Compound  Space group  System  experiment  Method  Calculated widest DOS gap near the Fermi level EF [eV]  Calculated energy gap between occupied and unoccupied states [eV]
SrHfO₃ (strontium hafnium oxide)  Cmcm  silver replacing strontium (Ag_Sr) (4-fold site), 1 in 8  undoped SrHfO3 (cubic perovskite, Pm-3m): band gap 6.1 eV  SOGGA11  3.979  0.000
orthorhombic KHgC₂N₂I  Cmcm, #63  Rb incorporated on the K sublattice, site fraction 1/6  -  N12  2.729  2.729